First-principles data

Crystal & Space group & System & Theory & Result \\
\hline
AuCu9In2 & Cmmm, No. 65 & at 6 GPa & r2SCAN meta-GGA & volume 13.1 Å3/atom \\
MnNiSiO4 & Pnma, No. 62 & - & PBE+U & volume 11.1 Å3/atom \\
TlSe-type TlInTe2 & I4/mcm, No. 140 & +2% biaxial strain in the (110) plane & DFT-LDA & strain component in the direction normal to (110) -1.498 % \\
KNaPt4Se3S3 & Cm, No. 8 & +1.6% biaxial strain in the (001) plane, other dimensions held & PW91 & computed band-gap energy 0.98 eV \\